Computed values

With r2SCAN, we obtain for F on O's site next to Si on Ga's site in InGaZnO4 in P2/m (an ordered alloy) a lowest energy found relative to the nearest pair (charge +2, 3.79 Å apart) of 0.07 eV, a lowest energy found relative to the nearest pair (charge +2, 3.92 Å apart) of 0.05 eV and a lowest energy found relative to the nearest pair (charge +2, 3.94 Å apart) of 0.18 eV.